Computed values

ordered MgTe0.25Se0.75 (P-43m) / PBEsol+D3 / hole conductivity effective mass (directional harmonic mean): 0.474 m_0 / G_VRH: 14.28 GPa / Hill Young's modulus E_H: 39.05 GPa / single-crystal elastic constant C11: 60.35 GPa / single-crystal elastic constant C12: 43.39 GPa
perovskite SrTaNO2 (I4/mcm), -1.2% biaxial strain in the (001) plane / DFT-PBEsol / hole conductivity effective mass (directional harmonic mean): 0.374 m_0 / strain energy: 4.563 meV per atom / average in-plane stress (tensile positive): -4.581 GPa
Ca2TiSnO6 (P4/mmm), fixed Pb2TiSnO6 cell / SCAN (remark: doubtful) / hole conductivity effective mass (directional harmonic mean): 1.205 m_0
PbIn2O4 (Cc) / PW91 (remark: doubtful) / hole conductivity effective mass (directional harmonic mean): 3.455 m_0
ScAl2GaO6 (R3), +1.12% shear deformation between [1-100] and [0001] / DFT-PBEsol (remark: doubtful) / hole conductivity effective mass (directional harmonic mean): 4.295 m_0
YLuO3 (P3m1), -1.5% biaxial strain in the (0001) plane / DFT-PBEsol / hole conductivity effective mass (directional harmonic mean): 0.863 m_0
KBiZr2O6 (I-42m) / r²SCAN+rVV10 (remark: doubtful) / hole conductivity effective mass (directional harmonic mean): 2.560 m_0
ordered In0.5Ga1.5O3 (Cm) / RPBE / hole conductivity effective mass (directional harmonic mean): 3.232 m_0
CdZn3S4 (P3m1) / mBJ / hole conductivity effective mass (directional harmonic mean): 0.855 m_0
CdSnO3 (Cm), +1% biaxial strain in the (100) plane / DFT-PBE (remark: doubtful) / hole conductivity effective mass (directional harmonic mean): 0.315 m_0
Si3As3N (P6_3/m), +1.5% equibiaxial strain in (0001) / DFT-PBEsol (remark: doubtful: the gap is so narrow that the bands may be inverted) / hole conductivity effective mass (directional harmonic mean): 0.318 m_0
ZrGeO4 (I41/a) / DFT (LDA) (remark: doubtful) / hole conductivity effective mass (directional harmonic mean): 1.458 m_0
In2GaAlO6 (Cm), +1.12% shear deformation between [100] and [010] / DFT-PBEsol (remark: doubtful: the differences between the cells may be largely numerical noise or rounding) / hole conductivity effective mass (directional harmonic mean): 6.914 m_0
InAl2PAs2 (I-4m2), at 1 GPa / DFT-PBE / hole conductivity effective mass (directional harmonic mean): 0.212 m_0
ordered W0.25Mo0.75Te2 (Imm2), at 1.5 gigapascals / DFT (r2SCAN) / hole conductivity effective mass (directional harmonic mean): 1.300 m_0
Cs2PdI2F4 (C2/m), +0.5% [010] uniaxial strain / DFT-PBEsol / hole conductivity effective mass (directional harmonic mean): 0.251 m_0
double perovskite Sr2MgWO6 (I4/m), under biaxial strain of -3.6% in the (001) plane, other dimensions fixed / DFT (LDA) (remark: doubtful) / hole conductivity effective mass (directional harmonic mean): 2.227 m_0
ordered SnS1.5Se0.5 (Imm2), +2.4% strain along the [100] axis, no transverse cell relaxation / DFT (r2SCAN) (remark: doubtful) / hole conductivity effective mass (directional harmonic mean): 0.946 m_0
SnC2Si9 (P3), +2% biaxial strain in the (0001) plane / GLLB-SC / hole conductivity effective mass (directional harmonic mean): 0.370 m_0
Bi2Te2Se, atomically thin sheet, under an in-plane biaxial strain of -0.75% / DFT (r2SCAN) / hole conductivity effective mass (directional harmonic mean): 0.340 m_0 / strain energy: 1.030 meV per atom / avg. in-plane σ_2D (tension > 0): -0.625 N/m
MgPbO2 (P4mm) / DFT-PBE (remark: doubtful) / hole conductivity effective mass (directional harmonic mean): 1.226 m_0
ordered AlSe0.5S0.5 (R3m) / r²SCAN+rVV10 / hole conductivity effective mass (directional harmonic mean): 0.588 m_0
Rb5AgTe3 (P-62m), at 4 gigapascals / DFT (LDA) / hole conductivity effective mass (directional harmonic mean): 0.785 m_0
KYSn2O6 (P4/mmm) / DFT (LDA) / hole conductivity effective mass (directional harmonic mean): 1.529 m_0